Computed values

crystal & theory & minimum interfacial distance [Å] & interfacial dipole [eV] \\
\hline
Fm-3m Al(110) on Pm-3m KZnF3(110), fit 2 & r2SCAN+rVV10 & 1.74 & -0.791 \\
Ta$_4$AlC$_3$ (0001) [P6$_3$/mmc] on BN (0001) [P6$_3$/mmc] & r2SCAN+rVV10 & 2.24 & 1.48 \\
Pt (100) [Fm$\bar{3}$m] on SrHfO$_3$ (010) [Pnma], fit 2 & r2SCAN+rVV10 & 2.07 & 1.61 \\
NbC (100) [Fm$\bar{3}$m] on AlSb (110) [F$\bar{4}$3m], fit 2 & r2SCAN+rVV10 & 2.05 & -0.914 \\
Ti$_5$Al$_2$C$_3$ (0001) [R$\bar{3}$m] on SnO (001) [P4/nmm] & r2SCAN+rVV10 & 2.88 & 0.851 \\
In (101) [I4/mmm] on Cs$_2$PtC$_2$ (10$\bar{1}$0) [P$\bar{3}$m1] & r2SCAN+rVV10 & 3.91 & 2.27 \\
Cmcm TiSi2(001) on F-43m BAs(100), fit 2 & r2SCAN+rVV10 & 1.98 & -0.530 \\
Cu (111) [Fm$\bar{3}$m] on Cs$_2$ZrCl$_6$ (111) [Fm$\bar{3}$m] & r2SCAN+rVV10 & 3.07 & 1.07 \\